DFT results

Calculations on CN3Zr4 (space group C2/m) with DFT-r2SCAN yield a density of states within about 0.4 eV of the Fermi level of 0.283 states/eV per atom.
With DFT (LDA), we obtain for Cd4SSe2Te (space group Pmmm) a density of states within about 0.4 eV of the Fermi level of 0.264 states/eV per atom, a shear modulus (Hill average) of 33.59 GPa, a Young's modulus (Hill average) of 87.48 GPa, a highest zone-centre vibration of the computed cell of 216.0 cm⁻¹, a Poisson's ratio (Hill average) of 0.302 and a longitudinal speed of sound in a polycrystal of 4.090 km/s.